EAM (force field) run on L12 Ni3Fe (space group Pm-3m, No. 221), +2% equibiaxial strain in (001), other strain components zero finished: energy relative to the unstrained cell = 8.852 meV/atom, mean in-plane stress, positive in tension = 6.020 GPa
GGA-PBE run on MnFeBr4, nanosheet, +4% in-plane uniaxial strain perpendicular to the shortest lattice vector, other dimensions fixed (remark: doubtful: it includes the strain energy of another functional's geometry) finished: energy relative to the unstrained cell = -4.847 meV/atom
GGA-PBEsol run on cesium tribromocuprate(II) (CsCuBr3) (space group C222_1, No. 20), -1.5% equibiaxial strain in (010), other strain components zero finished: energy relative to the unstrained cell = 1.573 meV/atom, mean in-plane stress, positive in tension = -0.547 GPa
SevenNet-0 (machine-learned potential) run on WMoO6 (space group P4cc), +1.5% uniaxial strain along [001], other dimensions held finished: energy relative to the unstrained cell = 1.417 meV/atom, uniaxial stress, positive in tension = 1.971 GPa